Calculated properties

Calculations on MgZrRhAl (#216) with PBEsol+DMFT yield a largest long-lived d-shell local moment in the paramagnetic state of 0.000 μB and a maximum instantaneous local moment of a d shell of 1.201 μB. With PBEsol+DMFT, we obtain for SrCa3Ru4P4 (I4mm) a largest long-lived d-shell local moment in the paramagnetic state of 0.057 μB, a maximum instantaneous local moment of a d shell of 1.413 μB and a mass enhancement m*/m of 1.047.